Formula, Symmetry, Case, Method, Directionally averaged tensile surface stress [N/m]
Mg₅In₆Sn (0 0 1) surface, Immm, "top layer MgIn₂, then Mg", DFT-r2SCAN, 1.6
LaPdSn₂ (0 0 1) surface, Cmcm, "top layer LaPdSn₂, then LaPdSn₂", DFT-r2SCAN, 1.9